Simulation summary

Ba3Sn2As4 in P21/c was studied in r²SCAN+rVV10, where its particle elongation (Gibbs–Wulff construction) equals 1.07, its Wulff shape flatness equals 1.12, its percentage area of the main crystallographic form in the equilibrium habit equals 30 %, its average surface energy of the equilibrium crystal shape equals 0.62 J m⁻², its ΔE$_f$ (5 nm particle) equals -0.853 eV/atom and its equilibrium morphology sphericity equals 0.90.
Within r2SCAN, PbSb2O6-type calcium metaantimonate is found to have a particle elongation (Gibbs–Wulff construction) of 1, a Wulff shape flatness of 1.43, a percentage area of the main crystallographic form in the equilibrium habit of 84 %, an average surface energy of the equilibrium crystal shape of 1.06 J m⁻², a ΔE$_f$ (5 nm particle) of -1.952 eV/atom and an equilibrium morphology sphericity of 0.89.